Computed values

KOsOBr$_{4}$, Ba atom occupying a K lattice site in a sheet, 1 in 4 by r2SCAN meta-GGA (remark: doubtful: the cells may be in different spin or electronic states, so their differences needn't come from the stated change) => net spin magnetic moment per cell 1.625 μ_B
Cd4Zn4S3Se5 in P3m1, Sb substituting for Se (site 2 of 5), 1 in 15 by r2SCAN+D3(BJ) (remark: doubtful: the moment doesn't fit the electron count, so bands are partly filled on this k-mesh) => net spin magnetic moment per cell 0.750 μ_B, maximum site-projected spin moment 0.228 μ_B
magnesium manganese selenide Mg$_{25}$Mn$_{2}$Se$_{27}$ in I$\bar{4}$m2, tetragonal, middle pair by r2SCAN meta-GGA => net spin magnetic moment per cell 10 μ_B, maximum site-projected spin moment 4.466 μ_B, defect–defect interaction energy (negative if attractive) -0.001 eV
Al3P2As in P-4m2, neutral Al-on-As antisite, 48-atom cell by GGA-PBEsol (remark: doubtful: the moment doesn't fit the electron count, so bands are partly filled on this k-mesh) => net spin magnetic moment per cell 0.667 μ_B, maximum site-projected spin moment 0.120 μ_B
niobium chromium phosphide NbCrP in P31m, trigonal, Cl atom occupying a P lattice site (next to 6 Cr and 3 Nb), 1 in 9 by HSEsol => net spin magnetic moment per cell 15.66 μ_B, maximum site-projected spin moment 2.518 μ_B
AgCu$_{2}$PS$_{4}$ in Pmn2$_{1}$, orthorhombic, Ni atom occupying an Ag lattice site, 1 in 4 by vdW-DF-C09 => net spin magnetic moment per cell 1 μ_B, maximum site-projected spin moment 0.667 μ_B
UCs2Br6 in Fm-3m, V(Cs)⁰ defect, 36 atoms per supercell by SOGGA => net spin magnetic moment per cell 6.998 μ_B, maximum site-projected spin moment 1.858 μ_B
potassium niobium oxide KNbO$_{3}$ in Pm, monoclinic, Hf atom occupying a K lattice site, 1 in 6 by HSE06 hybrid DFT (remark: doubtful) => net spin magnetic moment per cell 0.500 μ_B, maximum site-projected spin moment 0.062 μ_B
barium titanium lead oxide Ba$_{3}$Ti$_{2}$PbO$_{9}$ in Amm2, orthorhombic, neutral Ba-site vacancy (site 1 of 2), 30-atom cell by r2SCAN meta-GGA (remark: doubtful) => net spin magnetic moment per cell 2 μ_B
bismuth iron oxide Bi$_{2}$Fe$_{4}$O$_{9}$ in Pbam, orthorhombic, Cd atom occupying a Bi lattice site, 1 in 4 by PBEsol+U (remark: not the ground state) => net spin magnetic moment per cell 39 μ_B, maximum site-projected spin moment 4.195 μ_B
B2AsP in P-4m2, neutral As vacancy, 32-atom cell by r2SCAN meta-GGA => net spin magnetic moment per cell 0.999 μ_B, maximum site-projected spin moment 0.109 μ_B
YTaN$_{2}$O in Pmc2$_{1}$, orthorhombic, neutral Y-site vacancy, 40-atom cell by r2SCAN+rVV10 => net spin magnetic moment per cell 3 μ_B, maximum site-projected spin moment 0.610 μ_B
barium tantalum oxide BaTa$_{2}$O$_{6}$ in C2/m, monoclinic, Mo atom occupying a Ta lattice site, 1 in 12 by GGA-PBEsol => net spin magnetic moment per cell 1 μ_B
In$_{3}$PAs$_{2}$ in Pm, monoclinic, Fe atom occupying an In lattice site (site 3 of 6), 8.33% Fe by r2SCAN meta-GGA => net spin magnetic moment per cell 5 μ_B, maximum site-projected spin moment 3.633 μ_B
Al$_{7}$P$_{6}$As in Imm2, orthorhombic, neutral Al-on-P antisite defect (site 2 of 3), 28-atom cell by DFT-LDA (remark: doubtful) => net spin magnetic moment per cell 0.348 μ_B, maximum site-projected spin moment 0.104 μ_B
In$_{6}$N$_{2}$P$_{3}$As in Cm, monoclinic, neutral In-site vacancy (site 2 of 4), 36-atom cell by OFR2 (remark: doubtful: the moment doesn't fit the electron count, so bands are partly filled on this k-mesh) => net spin magnetic moment per cell 0.666 μ_B, maximum site-projected spin moment 0.073 μ_B
Mg$_{2}$SiO$_{4}$ in Cmc2$_{1}$, orthorhombic, As atom occupying a Si lattice site, 1 in 6 by r2SCAN+rVV10 => net spin magnetic moment per cell 1 μ_B, maximum site-projected spin moment 0.211 μ_B
magnesium cobalt copper oxide Mg$_{2}$Co$_{3}$CuO$_{8}$ in R3m, rhombohedral, Rh atom occupying a Co lattice site, 1 in 6 by vdW-DF-C09 => net spin magnetic moment per cell 3.997 μ_B, maximum site-projected spin moment 0.407 μ_B
RbC3O3 in C2/m, neutral O vacancy (site 2 of 2), 28-atom cell by r2SCAN meta-GGA => net spin magnetic moment per cell 2 μ_B, maximum site-projected spin moment 0.546 μ_B, median photon energy of the optical transitions 2.293 eV
CrRh3 in Pm-3m by r2SCAN meta-GGA => net spin magnetic moment per cell 7.278 μ_B, maximum site-projected spin moment 2.842 μ_B
cadmium mercury selenide Cd$_{5}$HgSe$_{6}$ in R3, rhombohedral, Bi atom occupying a Se lattice site (site 3 of 4), 1 in 12 by DFT-LDA (remark: doubtful) => net spin magnetic moment per cell 0.001 μ_B, maximum site-projected spin moment 0.000 μ_B
RbKLi2Se2 in P4mm, Bi substituting for Se (site 2 of 2), 1 in 8 by HSE06 hybrid DFT => net spin magnetic moment per cell 1 μ_B, maximum site-projected spin moment 0.402 μ_B
calcium ruthenium oxide Ca$_{2}$Ru$_{3}$O$_{8}$ in P1, triclinic, F atom occupying an O lattice site (site 7 of 8), 1 in 16 by r2SCAN+rVV10 => net spin magnetic moment per cell 7 μ_B, maximum site-projected spin moment 1.307 μ_B
BaAuSb in P63/mmc, Y substituting for Ba, 1 in 8 by BEEF-vdW (remark: doubtful) => net spin magnetic moment per cell 0.392 μ_B, maximum site-projected spin moment 0.092 μ_B
BaMoO3 in R-3m, neutral Mo vacancy (site 1 of 2), 30-atom cell by HSE06 hybrid DFT (remark: doubtful) => net spin magnetic moment per cell 4 μ_B
TaAgS2 in P63/mmc, neutral Ta vacancy, 32-atom cell by r2SCAN+rVV10 (remark: doubtful: the moment doesn't fit the electron count, so bands are partly filled on this k-mesh) => net spin magnetic moment per cell 0.584 μ_B, maximum site-projected spin moment 0.052 μ_B
sodium iron bromide Na$_{2}$FeBr$_{4}$ in Cmmm, orthorhombic, Te atom occupying a Br lattice site (4-fold site), 1 in 16 by SCAN+rVV10 => net spin magnetic moment per cell 17 μ_B, maximum site-projected spin moment 3.678 μ_B
EuBrI in Pnma, orthorhombic, neutral Br-site vacancy, 24-atom cell by MVS => net spin magnetic moment per cell 57 μ_B, maximum site-projected spin moment 6.711 μ_B
4H-ZnS, Ru atom occupying a Zn lattice site (site 2 of 2), 1 in 16 by r2SCAN meta-GGA => net spin magnetic moment per cell 2 μ_B, maximum site-projected spin moment 1.320 μ_B
In$_{2}$Ga$_{2}$PAs$_{3}$ in Amm2, orthorhombic, Ti atom occupying an In lattice site, 1 in 8 by r2SCAN+rVV10 => net spin magnetic moment per cell 1 μ_B, maximum site-projected spin moment 0.824 μ_B
RbPS3 in Immm, neutral S-on-P antisite, 40-atom cell by r2SCAN meta-GGA => net spin magnetic moment per cell 1 μ_B, maximum site-projected spin moment 0.204 μ_B
SeO$_{2}$ in Pmc2$_{1}$, orthorhombic, Bi atom occupying a Se lattice site (site 2 of 2), 1 in 8 by MS0 => net spin magnetic moment per cell 1 μ_B, maximum site-projected spin moment 0.639 μ_B